DFT results

formula, case, method, remark, midgap formation energy [eV], stable charge state q at midgap E_F [e]
alpha-As2Se3, "Sc_As, Wyckoff site 4e with 3 Se neighbors at an average distance of 2.42 Å, chemical potentials set to those of the pure elements", rev-vdW-DF2 with HSE06 band edges, not checked against measurements, -2.96, 0.00
fluorite CeO2, "Bi-for-Ce substitution, with the pure elements as reservoirs", r2SCAN with HSE06 band edges, not checked against measurements, 8.32, -1